{"compound": "Ag₂Au₃In₃", "space_group": "C2/m, No. 12", "system": "Pb atom occupying an In lattice site (next to 4 Ag and 6 Au), 1 out of 9", "method": "r²SCAN+SOC", "remark": "doubtful: it includes the strain energy of another functional's geometry", "substitution energy [eV]": 0.64}
{"compound": "ordered Mg₀.₂Cd₀.₄Hg₀.₄Te", "space_group": "Cm, No. 8", "system": "Zn atom occupying a Hg lattice site (site 1 of 2), 1 out of 6", "method": "r²SCAN+D3(BJ)-ATM", "substitution energy [eV]": -0.70}
{"compound": "Sr2AgCu3P4", "space_group": "C222", "system": "Au substituting for Cu (5-fold site), 1 in 9", "method": "HSE06", "substitution energy [eV]": 0.32}
{"compound": "AlAs₂In₂Sb", "space_group": "I4̄m2, No. 119", "system": "Si atom occupying an As lattice site, 1 out of 10", "method": "LDA", "remark": "doubtful: it includes the strain energy of another functional's geometry", "substitution energy [eV]": 1.46}
{"compound": "FePt₂Ta", "space_group": "P4/mmm, No. 123", "system": "Mo atom occupying a Fe lattice site, 1 out of 8", "method": "r2SCAN", "remark": "doubtful: it includes the strain energy of another functional's geometry", "substitution energy [eV]": -0.84}
{"compound": "N₇Sc₄Y₃", "space_group": "Imm2, No. 44", "system": "C atom occupying a N lattice site (site 3 of 7), 1 out of 14", "method": "TM", "remark": "doubtful: it includes the strain energy of another functional's geometry", "substitution energy [eV]": 3.76}
{"compound": "Sc5Si3", "space_group": "P63/mcm", "system": "Sn substituting for Sc (15-fold site), 1 in 20", "method": "SG4", "remark": "doubtful: it includes the strain energy of another functional's geometry", "substitution energy [eV]": 0.99}
{"compound": "AlCu₂Ti", "space_group": "P6₃/mmc, No. 194", "system": "Fe atom occupying a Cu lattice site, 1 out of 16", "method": "PET-OMat-S (machine-learned potential)", "substitution energy [eV]": -0.15}
{"compound": "ordered In₀.₅Al₀.₅As", "space_group": "P3m1, No. 156", "system": "Mg atom occupying an Al lattice site, 1 out of 9", "method": "PET-OMAD-S+D3(BJ) (machine-learned potential)", "substitution energy [eV]": 0.09}
{"compound": "Cd₃SeTe₂", "space_group": "P4̄m2, No. 115", "system": "Sb atom occupying a Te lattice site (site 2 of 3), 1 out of 8", "method": "PBEsol", "substitution energy [eV]": 1.50}
{"compound": "CrF₆Ni", "space_group": "R3̄, No. 148", "system": "O atom occupying a F lattice site, 1 out of 24", "method": "PBEsol", "substitution energy [eV]": 1.25}
{"compound": "Pt8In2P", "space_group": "Cmmm", "system": "Sn substituting for In, 1 in 6", "method": "HSE06", "remark": "doubtful: it includes the strain energy of another functional's geometry", "substitution energy [eV]": -0.08}
{"compound": "iron indium selenide", "space_group": "I4̄2m, No. 121", "system": "Ag atom occupying a Fe lattice site, 1 out of 5", "method": "PET-OMat-S (machine-learned potential)", "substitution energy [eV]": -0.13}
{"compound": "ditantalum silicide", "space_group": "I4/mcm, No. 140", "system": "Mo atom occupying a Si lattice site, 1 out of 8", "method": "PET-OMAD-S (machine-learned potential)", "substitution energy [eV]": 2.78}
{"compound": "As₆BGa₅", "space_group": "P1, No. 1", "system": "S atom occupying an As lattice site (site 5 of 6), 1 out of 24", "method": "BEEF-vdW", "remark": "doubtful: it includes the strain energy of another functional's geometry", "substitution energy [eV]": -0.30}
{"compound": "GaMo₃Se₃", "space_group": "P6₃/m, No. 176", "system": "Zn atom occupying a Ga lattice site, 1 out of 4", "method": "PBEsol", "remark": "doubtful", "substitution energy [eV]": 0.44}